| formula | space group | method | heat of formation [eV atom⁻¹] | expt. |
|---|---|---|---|---|
| PtO2 | Pnma | r²SCAN | -0.60 | PtO2 (phase not stated): formation enthalpy = -133.3 kJ/mol |
| TaWB2 | Amm2 | LDA | -0.65 | - |
| Ti2GaN MAX phase | - | r²SCAN | -1.31 | - |
| Be4AlAsSe4 | I-4 | r2SCAN+rVV10 | -0.78 | - |